First-principles data

compound & symmetry & theory & result \\
\hline
Ba2SrSiCl2 & Immm & r2SCAN & volume 34.6 Å³ per atom \\
Ba2Au & I4/mmm & MACE-MPA-0 (machine-learned potential) & formation energy -0.49 eV per atom \\